First-principles data

hexagonal tungsten phosphide (P-6m2, No. 187) / PBEsol / energy of formation: -0.5 eV per atom
tetragonal Pd$_{3}$Fe$_{2}$Mn (P4/mmm, No. 123) / PBE / energy of formation: -0.1 eV per atom
Mg2MoN2F (P-6m2) / PBEsol / energy of formation: -1.2 eV per atom
zinc blende SiGe (F-43m, No. 216) / rSCAN / energy of formation: 0.0 eV per atom
trigonal Cr$_{2}$Hf$_{4}$CN (P-3m1, No. 164) / PW91 (remark: doubtful: it includes the strain energy of another functional's geometry) / energy of formation: -0.4 eV per atom
Li3LaPBi (P3m1) / AM05 / energy of formation: -0.8 eV per atom
monoclinic CuInBr$_{3}$ (P2$_{1}$/c, No. 14) / PBE (remark: doubtful: it includes the strain energy of another functional's geometry) / energy of formation: -0.5 eV per atom
rhombohedral AuLi$_{2}$ (R3m, No. 160) / PET-OMAD-S (machine-learned potential) / energy of formation: -0.3 eV per atom